DFT results

## bare (001) surface of monoclinic HfO2, surface Hf atom (bonded to 5 O, and to S of the adsorbate; 0.8 Å below the adsorbate-free surface's top heavy atom) beside reacted EtSH (split into C2H5S (on Hf) and H (on O)), 0.95 nm⁻² coverage
r²SCAN ΔSCF on r²SCAN+rVV10 geometries results
remark: its lab check passed, but had no case like this; the surface is metastable, as it has a lower form; its calibration, in a metal, may not carry over; other products may be lower; less sure for a transition metal in a compound
core-level Hf 4f7/2 binding energy (from the vacuum level of the adsorbate-free surface, calibrated to one measured line): 21.93 eV